compound  case  theory  remark  ¹⁷⁷Hf Fermi contact hyperfine interaction [MHz]  dipolar ¹⁷⁷Hf hyperfine coupling constant T (A∥ = a_iso + 2T) [MHz]
monoclinic HfO₂  Sn–W defect pair (Sn_Hf–W_Hf), charge +1, spin 1/2, about C1 symmetry, nucleus: Hf with 7 O at 2.04 to 2.29 Å, 3.42 Å from the atom with the most spin  hybrid DFT (HSE06)  hardly checked against measurements for such a metal; the isotropic part lacks core polarization  5.99  0.58